First-principles data

We ran RPBE-D3//r2SCAN+rVV10 on 1,3-dimethylimidazol-2-ylidene adsorbed on Si(100)-(2×1), with one OH and one H on each dimer, and every OH on the same side of the row (coverage 0.85 per nm², reacted: C5H9N2 (with H from the surface, unbound)) (remark: not checked against measurements; other products may be lower) and found that its reactive adsorption energy from the gas (negative if exothermic) is -1.20 eV.
We ran rev-vdW-DF2//r2SCAN+rVV10 on atomic O adsorbed on fluorinated α-Al2O3(0001), with 15.3 bridging F per nm² (coverage 0.73 per nm², reacted: OF (with F from the surface, on Al)) (remark: not checked against measurements; other products may be lower) and found that its reactive adsorption energy from the gas (negative if exothermic) is -0.63 eV.
When MoCl5 adsorbed on dehydrated a-SiO2 with strained, exposed Si sites and a free OH density of 1.4 nm⁻² (coverage 0.69 per nm², reacted: split into MoCl4 (on O) and Cl (on Si), 1 Mo-Cl bond opened) is calculated with r2SCAN+rVV10 (remark: this method missed its lab check; one small patch, and a learned potential made the glass; the surface is metastable, as it has a lower form; other products may be lower), the reactive adsorption energy from the gas (negative if exothermic) is -3.15 eV.
When H2S on an unpassivated Si0.5Ge0.5(100) film surface, buckled dimers, primitive (2×2) reconstruction (coverage 0.82 per nm², reacted: split into SH (on Si) and H (on Ge), 1 S-H bond opened) is calculated with HSE06-D3//r2SCAN+rVV10 (remark: the same calculation in r2SCAN+rVV10 missed its lab check; one random arrangement of the alloy; other products may be lower), the reactive adsorption energy from the gas (negative if exothermic) is -2.18 eV.
When B2H6 on the (001) face of fluorinated monoclinic HfO2 with 7.6 bridging F/nm² (coverage 0.95 per nm², reacted: 1 of its B on 1 O, 1 of its B on 1 Hf, 1 of its H on 1 Hf, rearranged, and in the adsorbate 1 B-H bond opened) is calculated with RPBE-D3//r2SCAN+rVV10 (remark: not checked against measurements; one of several forms of this termination; the surface is metastable, as it has a lower form; other products may be lower), the reactive adsorption energy from the gas (negative if exothermic) is -0.54 eV.
When SiH3(NMe2) adsorbed on bare CoSi2(111), ending in a Si-Co-Si trilayer (coverage 0.91 per nm², reacted: split into SiC2H8N (on Co and Si) and H (on Co and Si), 1 Si-H bond opened) is calculated with rev-vdW-DF2 (remark: not checked against measurements; other products may be lower), the reactive adsorption energy from the gas (negative if exothermic) is -2.31 eV.